- TlHgNbBr6 (P-31c): r²SCAN+rVV10 formation energy per atom -0.81 eV/atom
- monoclinic (NH4)2SrFe(CN)6 (P21/c): r²SCAN+rVV10 formation energy per atom -0.25 eV/atom
- tetragonal AgAu4Ba2Ge3 (P-4m2): r2SCAN meta-GGA formation energy per atom -0.51 eV/atom
- orthorhombic AlMoV6 (Amm2): r2SCAN meta-GGA formation energy per atom -0.13 eV/atom